Simulation summary

We ran DFT (PBE) on LaAsO₃ (Pnma) and found that its net magnetic moment μ is 0.0 μ_B/atom.